Calculated properties

We ran r²SCAN+rVV10 on a surface W atom (bonded to H and 10 W, and to Si of the adsorbate; level with the adsorbate-free surface's top heavy atom; one of 2 alike) beside reacted SiH3Cl (split into SiH3 (on W) and Cl (on W)) on bare W(110) (coverage 0.88 per nm²) (remark: other products may be lower) and found that its bond length W-H is 1.85 Å, its shortest bond length W-W is 2.70 Å, its longest bond length W-W is 3.24 Å and its bond length W-Si (to the adsorbate) is 2.49 Å.